Calculated properties

At the DFT-HSE06 level, a Si atom (bonded to 3 O at 1.59 to 1.90 Å and 1 Si at 2.35 Å; bonded to the added O; at the Si0.75Ge0.25/SiO2 interface at the channel's upper face) at a Si dangling bond (backed by one Ge, one O and one Si) with added O (charge +1; 0.2 Å into the Si0.75Ge0.25 from the Si0.75Ge0.25/SiO2 interface at the channel's upper face) in a stack of HfO2/SiO2 on strained Si0.75Ge0.25(001) lattice-matched in plane to Si (remark: one small model of the interface; the alloy is an ordered stand-in; the defect has rebonded away from its first site) shows an intrinsic-atomic-orbital (IAO) charge of Si (ground state) of 1.36 e.
According to ωB97X-D3(BJ), the gas-phase protolysis MoHCp(CO)3 + HCOOH → Mo(HCOO)Cp(CO)3 + H2 has a Mo-O distance (new bond in the first product) of 2.14 Å, a Mo-O Mayer bond order (new bond in the first product) of 0.65, a Hirshfeld charge on the Mo in the first product of 0.41 e, a H-H distance (new bond in the second product) of 0.76 Å and a H-H Mayer bond order (new bond in the second product) of 1.00.
According to DFT-HSE06, a Sr_Hf-V_O pair in monoclinic HfO2 (charge +1, spin 1/2, on the O site with 3 Hf at a mean 2.08 Å, about C1 symmetry, nucleus: O with 2 Hf at 2.06 to 2.21 Å and 1 Sr at 2.34 Å, with the most spin) (remark: this charge is never the stable one) has an isotropic ¹⁷O hyperfine coupling a of -56.0 MHz, an axial ¹⁷O hyperfine coupling b (A∥ = a + 2b) of -108 MHz, a quadrupole coupling eQVzz/h of ¹⁷O of -12.9 MHz, a field-gradient asymmetry η of 0.14, a net spin on the atom (in its Voronoi cell) of 0.717 electrons and a net s spin on the atom (in its PAW sphere) of 0.012 electrons.
At the rev-vdW-DF2 level, the band of the antisymmetric deformation of GeH3 bonded to Ge (2 modes per cell) at the reacting site after the step Ge2H6(g) → Ge2H5* + H* (at the two atoms of one dimer (bare Ge and bare Ge)) on otherwise H-covered Si(001)-2×1 (2.4 nm² cell) (remark: the product may have lower forms) shows a harmonic wavenumber (intensity-weighted mean) of 847 cm-1.
According to HSE06 on r²SCAN geometries, an O atom (bonded to 1 In and 3 Zn; 3.25 Å from the defect) at an O vacancy (charge +2; the missing O was bonded to 1 In and 3 Zn; nearest metals Zn at 2.1 Å, Zn at 2.3 Å, In at 2.6 Å, Zn at 2.9 Å and Zn at 2.9 Å) in amorphous In-Zn mixed oxide with a molar In-to-Zn ratio of 1:2 (remark: such values missed their lab check; a learned potential made the glass) has a quadrupole coupling C_Q of ¹⁷O of -1.96 MHz.
According to HISS, oxygen vacancy (V_O) in the vicinity of the HfO2/GaAs(110) interface (GaAs side of interface 1 (upper (110) face, against HfO2), 0.0 Å deep, coordinated by 1 Ga + 1 Hf) (remark: one site in one model; the same calculation in HSE06 missed its lab check) has a transition level above valence band of GaAs (+2/0) of 0.11 eV and a transition level above valence band of GaAs (0/-2) of 1.44 eV.
At the RPBE on r²SCAN geometries level, dissolved Os in TiN (Fm-3m) (rich limits set by the pure elements or spontaneous vacancies, ignoring other compounds) (remark: the same calculation in r2SCAN missed its lab check) shows an equilibrium activation energy of diffusion by Ti vacancies, from its most stable site (Ti-rich) of 4.70 eV, an equilibrium activation energy of diffusion by N vacancies, from its most stable site (Ti-rich) of 3.89 eV, an equilibrium activation energy of diffusion by Ti vacancies, from its most stable site (N-rich) of 2.94 eV and an equilibrium activation energy of diffusion by N vacancies, from its most stable site (N-rich) of 9.18 eV.
At the PBEsol ΔSCF on r²SCAN+rVV10 geometries level, a Hf atom (in C9H24HfN3; bonded to 3 N, and to 3 O of the surface) of the adsorbed product of the step O-H* + Hf(NEtMe)4 → O-Hf(NEtMe)3* + HNEtMe on hydroxylated (-111) surface of monoclinic ZrO2 (2.3 terminal OH/nm², 2.3 bridging OH/nm², 2.3 H2O/nm²) (adsorbate coverage of 0.75 per nm²) (remark: its lab check passed, but had no case like this; its calibration, in a metal, may not carry over; the product may have lower forms; less sure for a transition metal in a compound) shows a core-level Hf 4f7/2 binding energy (from the vacuum level of the adsorbate-free surface, calibrated to one measured line) of 20.15 eV.
According to DD-PBE0 on HSE06 geometries, the point defect Au_Si in 3C-CSi (F-43m) (3C polytype, charge +2, spin 1/2, about C3v symmetry, nucleus: Si with 4 C at 1.87 to 1.88 Å, 1.88 Å from the atom with the most spin, mean of 3 alike) (remark: the isotropic part lacks core polarization) has an isotropic ²⁹Si hyperfine coupling a of 18.0 MHz and an axial ²⁹Si hyperfine coupling b (A∥ = a + 2b) of 0.21 MHz.
At the r²SCAN+rVV10 level, the reaction Si-O + H2S → Si-SH + H-O of one molecule with one Si-O bond in glassy La2Si2O7 (pre-reaction complex at a representative 1.66 Å Si–O bond, attacked Si coordinated by 4 O, leaving O by 2 Si at 118° to that bond) (remark: a learned potential made the glass; other bonds change too) shows a Bader charge of the attacked Si of 3.22 e, a Bader charge of the leaving O of -1.65 e, a Bader charge of the molecule's S of -0.03 e and a Bader charge of the transferred H of 0.06 e.
At the DFT-HSE06 level, an O atom (bonded to 3 Zr at 2.11 to 2.23 Å; 4.4 Å from the defect's centre; 3.6 Å into the amorphous ZrO2 from the other interface) at an O vacancy (charge 0; 4.1 Å into the amorphous ZrO2 from the interface) in a stack of bilayer of a-ZrO2 on top of a-Al2O3 (remark: one small model of the interface; includes a wider rearrangement of the stack) shows an intrinsic-atomic-orbital (IAO) charge of O (ground state) of -0.82 e.
According to LAK on r²SCAN geometries, In2O3:Ce (Ia-3, [Ce] = 9.5×10²⁰ cm⁻³, 3.12% of In sites) (neutral dopants periodically arranged on sites of symmetry 2 with 6-fold oxygen coordination, undoped lattice constants from r2SCAN, SOC omitted) (remark: not checked against measurements; another form is close in energy, and other methods may prefer it; dopant states pin the Fermi level, so the carrier count is an estimate) has a mean energy of the lowest majority-spin Ce f level in the conduction band (above the valence band edge) of 2.69 eV, a bottom of the lowest majority-spin Ce f level in the conduction band (above the valence band edge) of 2.68 eV, a top of the lowest majority-spin Ce f level in the conduction band (above the valence band edge) of 2.70 eV, a filling of the lowest majority-spin Ce f level in the conduction band of 55 % and a share on Ce of the lowest majority-spin Ce f level in the conduction band of 97 %.